First-principles data

With DFT-HSE06, we obtain for a Rh_Al center in α-aluminum fluoride [R3̄c] (remark: this charge state isn't settled) a r_min(Rh–F), charge state q = +2 of 1.82 Å, a magnitude of the Rh displacement from its lattice site for defect charge +2 of 0.00 Å, a r_min(Rh–F), charge state q = +1 of 1.89 Å, a magnitude of the Rh displacement from its lattice site for defect charge +1 of 0.01 Å, a r_min(Rh–F), charge state q = 0 of 1.94 Å and a magnitude of the Rh displacement from its lattice site for defect charge 0 of 0.00 Å.